Computed values

Rb4BeP2, (11-20) film, about 9 Å thick (on the ordered crystal's own axes), with Cd for the outermost Be / PBEsol / electron affinity χ: 2.4 eV
Pb3 S1 Se4 Sn2 (1 0 0) in I4/mmm, #139, 8.5 Å film / HSEsol / electron affinity χ: 3.5 eV
Hf1 Pt1 Se6 Sn1, neutral hafnium antisite on the tin site in a sheet, 36-atom cell / rev-vdW-DF2 / electron affinity χ: 5.0 eV
F6 Hf1 Mn1 (10-10) in R-3, #148, 6.7 Å film / PBEsol+U / electron affinity χ: 3.0 eV
Mg1 Pb1 S2 (11-20) in R-3m, #166, 3.9 Å film / r²SCAN+rVV10 / electron affinity χ: 2.5 eV
Ag2 Si1 Te3 (0 1 0) in Cmc2<sub>1</sub>, #36, 3.8 Å film / PBEsol / electron affinity χ: 3.9 eV
Zr3TiS4Se4, sheet / HSE03 (remark: doubtful) / electron affinity χ: 5.2 eV
Cd2 Pb2 S3 Te1 (0 1 0) in Cm, #8, 6.1 Å film / r²SCAN / electron affinity χ: 3.2 eV
Ag1 Cs1 Se4 (0 0 1) in P2<sub>1</sub>2<sub>1</sub>2<sub>1</sub>, #19, 13.9 Å film / PBEsol / electron affinity χ: 2.8 eV
Ti2FePtSb2 in I-42d, (110) surface, 8.5 Å film / LDA+U / electron affinity χ: 4.4 eV
MgY2HfO6 in P21/c, (010) surface, 8.5 Å film / r²SCAN / electron affinity χ: 2.4 eV
Cd2 Hg2 S5 Zn1 (0 1 0) in Cm, #8, 6.1 Å film / PBEsol / electron affinity χ: 4.3 eV